zinc-blende BP / r2SCAN+D3(BJ) / electron effective mass m* 0.30 m_e; vs experimental value: electron mass 0.67 m_e (zincblende, 300 K)
InAlP2 (P-4m2) / r2SCAN meta-GGA / electron effective mass m* 0.32 m_e